According to RPBE//rev-vdW-DF2, CH₃CH(CH)NC(CH₃)O* + O* -> CH₃CH(C)NC(CH₃)O* + OH* on Co (0001) has an Ea relative to separately adsorbed reactants of 1.27 eV.
According to optB88-vdW//rev-vdW-DF2, the elementary step cyclo[CCCHCH(O)CHCH]* + O* -> cyclo[CCCCHCH(O)CH]* + OH* on the Mo(110) surface (remark: the same calculation in rev-vdW-DF2 missed its lab check) has an Ea relative to separately adsorbed reactants of 2.22 eV.
According to r2SCAN+rVV10//rev-vdW-DF2, RhCl(PF₃)₂* + Si* -> Rh(PF₃)₂* + SiCl* on Rh (211) (remark: the same calculation in rev-vdW-DF2 missed its lab check; a bond is so stretched that an adsorbate may be little more than its pieces; the barrier may be far too high, as the path may not begin at the reactant's lowest pose; only an estimate, as no saddle converged; the slab's lower magnetic state isn't used; further bonds break past the saddle) has an Ea relative to separately adsorbed reactants of 1.33 eV.
At the RPBE//rev-vdW-DF2 level, the reaction CH3C(C)CH* + O* → CH2C(C)CH* + OH* on Ru(10-15) shows an Ea relative to separately adsorbed reactants of 1.60 eV.
At the optB88-vdW//rev-vdW-DF2 level, the reaction NH* + O* → OH* + N* on Si-terminated ZrSi2(021) (axes c < a < b) (remark: the same calculation in rev-vdW-DF2 missed its lab check) shows an Ea relative to separately adsorbed reactants of 1.28 eV.
According to optB88-vdW//rev-vdW-DF2, the reaction Ir(acac)3* + O* → Ir(CH3C(O)CC(CH3)O)(acac)2* + OH* on Ir(211) (acac: acetylacetonate) (remark: the same calculation in rev-vdW-DF2 missed its lab check) has an Ea relative to separately adsorbed reactants of 1.24 eV.
According to r2SCAN+rVV10//rev-vdW-DF2, the reaction Al(CH3CH(CH2)CH3)3Cl* + ScCp2* → Sc(CH3CH(CH2)CH3)Cp2* + Al(CH3CH(CH2)CH3)2Cl* on Al/Sc-terminated Al3Sc(111) (remark: the same calculation in rev-vdW-DF2 missed its lab check) has an Ea relative to separately adsorbed reactants of 1.48 eV.
According to optB88-vdW//rev-vdW-DF2, the reaction Al(CH3CH(CH2)CH3)3* + Ni(tmeda)Cl2* → Al(CH3CH(CH2)CH3)3Cl* + Ni(tmeda)Cl* on Al/Ni-terminated NiAl(110) (tmeda: tetramethylethylenediamine) (remark: the same calculation in rev-vdW-DF2 missed its lab check; only an estimate, as no saddle converged; the top lies below the separated reactants or products) has an Ea relative to separately adsorbed reactants of -0.04 eV.
According to r2SCAN+rVV10//rev-vdW-DF2, *NiCl₂ + *SiH₃ → *NiCl + *SiH₃Cl on Si-terminated NiSi₂(111) (remark: the same calculation in rev-vdW-DF2 missed its lab check; the saddle is only one stage's, and another may be higher; DFT didn't follow the whole path) has an Ea relative to separately adsorbed reactants of 0.83 eV.
According to RPBE//rev-vdW-DF2, the reaction Ni(Me-amd)2* + H* → Ni(Me-amd)* + HMe-amd* on Ni/Si-terminated NiSi(111) (HMe-amd: N,N'-dimethylacetamidine, Me-amd: N,N'-dimethylacetamidinate) has an Ea relative to separately adsorbed reactants of 1.53 eV.
At the r2SCAN+rVV10//rev-vdW-DF2 level, the surface reaction NH₃(ads) + I(ads) → NH₂(ads) + HI(ads) on Si-terminated hexagonal MoSi₂(10-11) (remark: the same calculation in rev-vdW-DF2 missed its lab check; the surface itself rearranges) shows an Ea relative to separately adsorbed reactants of 1.69 eV.
At the optB88-vdW//rev-vdW-DF2 level, RhCl(CO)₂_ads + H_ads → Rh(CO)₂_ads + HCl_ads over MnP-type RhSi(011) with Si termination (cell axes b < a < c) (remark: the same calculation in rev-vdW-DF2 missed its lab check) shows an Ea relative to separately adsorbed reactants of 1.41 eV.
At the rev-vdW-DF2 level, *HfI₂ + *H → *HfI + *HI over Si-terminated HfSi(210) (cell axes b < c < a) (remark: this method missed its lab check; the saddle is only one stage's, and another may be higher; DFT didn't follow the whole path) shows an Ea relative to separately adsorbed reactants of 2.72 eV.
At the RPBE//rev-vdW-DF2 level, the reaction Ti(CH3)Cl3* + Al* → Ti(CH3)Cl2* + AlCl* on Al-terminated γ-TiAl(110) shows an Ea relative to separately adsorbed reactants of 0.29 eV.
At the r2SCAN+rVV10//rev-vdW-DF2 level, H₂* + Cl* → HCl* + H* on an Si-terminated TaSi₂(10-12) slab (remark: the same calculation in rev-vdW-DF2 missed its lab check) shows an Ea relative to separately adsorbed reactants of 1.10 eV.
According to optB88-vdW//rev-vdW-DF2, the reaction Mo(N(CH3)2)2* + H* → Mo(N(CH3)2)* + HN(CH3)2* on Si-terminated Mo5Si3(110) (remark: the same calculation in rev-vdW-DF2 missed its lab check; the saddle is only one stage's, and another may be higher; DFT didn't follow the whole path) has an Ea relative to separately adsorbed reactants of 1.05 eV.